Calculated properties

- HBr/m-HfO2(-111) at a coverage of 10.7 HBr per nm², starting from the clean surface, reaction HBr(g) → HBr(surface, split or whole), A = 1.31 nm² per surface cell: RPBE//r²SCAN+rVV10 (remark: not checked against measurements; a rebuilt layer, which a real surface needn't reach) mean reaction energy (from zero up to this coverage) -0.33 eV, mean reaction energy (from 6.9 per nm² up to this coverage) 0.13 eV
- I/Al(111) with 1.2 I atoms nm⁻² adsorbed on the originally clean surface, reaction I(g) → I(surface), A = 0.83 nm² per surface cell: r²SCAN+rVV10 (remark: this method missed its lab check) mean reaction energy (from zero up to this coverage) -2.50 eV
- mixed H/Cl-terminated Si(100)-(2×1), made from the one-H-per-dimer-atom surface by replacing 5.1 H per nm² with Cl, reaction H(surface) + HCl(g) → Cl(surface) + H2(g), A = 1.18 nm² per surface cell: HSE06//r²SCAN+rVV10 (remark: r2SCAN+rVV10 missed its lab check on metals) mean reaction energy (from zero up to this coverage) -0.62 eV, mean reaction energy (from 3.4 per nm² up to this coverage) -0.57 eV
- O/Cu(100) with 23.7 O atoms nm⁻² adsorbed on the originally clean surface, reaction 1/2 O2(g) → O(surface), A = 1.01 nm² per surface cell: RPBE//r²SCAN+rVV10 (remark: r2SCAN+rVV10 missed its lab check; a rebuilt layer, which a real surface needn't reach; its electronic state is in doubt; r2SCAN+rVV10's magnetism here may be an artefact) mean reaction energy (from zero up to this coverage) -0.91 eV, mean reaction energy (from 15.8 per nm² up to this coverage) -0.85 eV